Computed values

CdGa4Sb4S (R3m) | hybrid DFT (HSE06) | calculated VBM–CBM gap: 0.70 eV